DFT results

Hg12Cd11VO24 [C2/m] by r2SCANh (remark: the magnetic order is undecided) -> magnetic moment per atom 0.04 μB/atom